1. Ni₉PtFeMn (P3m1): PET-OMat-S (machine-learned potential) GH 88.82 GPa, polycrystalline Young's modulus (Hill) 230.5 GPa, c11 337.8 GPa, c12 128.9 GPa, c13 105.2 GPa, c33 353.6 GPa
2. CdCs₂S₂O₆ (R3̄m): BLYP computed minimum direct energy gap 3.182 eV